First-principles data

Crystal  Symmetry  System  Functional  Result
hexagonal close-packed Ti  -  +1.8% shear strain between [0001] and [11-20]  r2SCAN  mean nearest-neighbor separation 2.850 Å; shortest Ti–X distance (X in the first shell) 2.850 Å; maximum distance from Ti to its first-shell neighbors 2.936 Å
orthorhombic Al3 Cu2 Ni1  Cmmm, no. 65  on the lattice of PtCu2Al3  r2SCAN  mean nearest-neighbor separation 2.591 Å; average of the 12 shortest interatomic distances from the Ni site 2.677 Å
tetragonal Ba3 Se5 Ti1  I4/mcm, no. 140  on the lattice of Ba3SiSe5  r2SCAN  mean nearest-neighbor separation 2.777 Å; average of the 4 shortest interatomic distances from the Ti site 2.351 Å
hexagonal Lu1 Mg1 Zn1  P-62m, no. 189  on the lattice of MgLaZn  PBEsol  mean nearest-neighbor separation 2.931 Å; average of the 15 shortest interatomic distances from the Lu site 3.478 Å